Calculated properties

crystal & case & theory & remark & log10 of the uptake rate on H-terminated Si(110) over that on SiO2 (150 °C) & log10 of the uptake rate on H-terminated Si(110) over that on SiO2 (250 °C) & log10 of the uptake rate on H-terminated Si(110) over that on SiO2 (350 °C) \\
\hline
Si(110), with one H on each top Si atom versus amorphous SiO2 with 4.1 OH per nm² & initial uptake of tetrakis(ethylmethylamido)hafnium with no inhibitor, precursor at 10 Pa & transition-state theory on optB88-vdW//r2SCAN+rVV10 (no better than guessing on published processes) & r2SCAN+rVV10 missed its lab check on sticking probabilities; first steps on ideal surfaces, not a film's selectivity; one patch of a glass that a learned potential made; the slab has a lower form; this approach missed its lab check on selectivity; uptake on H-terminated Si(110) may be too high; uptake on SiO2 may be too high & -4.7 & -5.1 & -5.3 \\